With DD-RSH-CAM, we obtain for Sr3Sn2O7 (Cmcm, No. 63) a calculated widest gap near the Fermi level of 5.396 eV and a calculated gap between filled and empty levels of 5.396 eV.
Calculations on a (110) slab of MoRh3Al2 (P4/mmm, No. 123) (8.1 Å film) with DFT-HSE06 yield a work function of 4.65 eV.